| Compound | Symmetry | Functional | Result |
|---|---|---|---|
| La<sub>2</sub>GaSbO<sub>7</sub> | Imma | r²SCAN | average QTAIM atomic volume of La 17.7 Å3; average QTAIM atomic volume of Ga 7.7 Å3; average QTAIM atomic volume of Sb 9.2 Å3; average QTAIM atomic volume of O 13.4 Å3 |
| WFeRuZn | F-43m | r²SCAN | average QTAIM atomic volume of W 15.1 Å3; average QTAIM atomic volume of Fe 11.6 Å3; average QTAIM atomic volume of Ru 16.4 Å3; average QTAIM atomic volume of Zn 11.1 Å3 |
| C<sub>8</sub>H<sub>7</sub>N<sub>3</sub>O<sub>2</sub> | P-1 | r²SCAN+rVV10 | average QTAIM atomic volume of C 8.6 Å3; average QTAIM atomic volume of H 6.1 Å3; average QTAIM atomic volume of O 15.9 Å3; average QTAIM atomic volume of N 13.9 Å3 |
| Sr2NiTiO6 | Fm-3m | r²SCAN+U | average QTAIM atomic volume of Sr 14.8 Å3; average QTAIM atomic volume of Ni 6.5 Å3; average QTAIM atomic volume of Ti 6.7 Å3; average QTAIM atomic volume of O 11.5 Å3 |